{"compound": "ilmenite-type ZnGeO3", "method": "HSE06 with spin-orbit coupling", "excess of the least direct gap over the band gap by HSE06 with spin-orbit coupling [eV]": 0.18, "narrowing of HSE06's band gap by spin-orbit coupling [eV]": 0.00}
{"compound": "Ba2Hf7O16", "space_group": "R-3", "method": "HSE06 with spin-orbit coupling", "excess of the least direct gap over the band gap by HSE06 with spin-orbit coupling [eV]": 0.21, "narrowing of HSE06's band gap by spin-orbit coupling [eV]": 0.00}
{"compound": "As2TeSe2", "space_group": "R-3m", "method": "HSE06 with spin-orbit coupling", "excess of the least direct gap over the band gap by HSE06 with spin-orbit coupling [eV]": 0.00, "narrowing of HSE06's band gap by spin-orbit coupling [eV]": 0.06}
{"compound": "PbS", "space_group": "Pnma", "method": "HSE06 with spin-orbit coupling", "excess of the least direct gap over the band gap by HSE06 with spin-orbit coupling [eV]": 0.00, "narrowing of HSE06's band gap by spin-orbit coupling [eV]": 0.37}
{"compound": "rhombohedral Sb2Se3", "method": "HSE06 with spin-orbit coupling", "excess of the least direct gap over the band gap by HSE06 with spin-orbit coupling [eV]": 0.00, "narrowing of HSE06's band gap by spin-orbit coupling [eV]": 0.13}
{"compound": "AgGaTe2", "space_group": "I-42d", "method": "HSE06 with spin-orbit coupling", "excess of the least direct gap over the band gap by HSE06 with spin-orbit coupling [eV]": 0.00, "narrowing of HSE06's band gap by spin-orbit coupling [eV]": 0.23}
{"compound": "melilite-type Ca2ZnGe2O7", "method": "HSE06 with spin-orbit coupling", "excess of the least direct gap over the band gap by HSE06 with spin-orbit coupling [eV]": 0.00, "narrowing of HSE06's band gap by spin-orbit coupling [eV]": 0.00}
{"compound": "Ba(BrO3)2", "space_group": "Fdd2", "method": "HSE06 with spin-orbit coupling", "excess of the least direct gap over the band gap by HSE06 with spin-orbit coupling [eV]": 0.13, "narrowing of HSE06's band gap by spin-orbit coupling [eV]": 0.04}
{"compound": "MgCd2Te3", "space_group": "Cc", "method": "HSE06 with spin-orbit coupling", "excess of the least direct gap over the band gap by HSE06 with spin-orbit coupling [eV]": 0.00, "narrowing of HSE06's band gap by spin-orbit coupling [eV]": 0.29}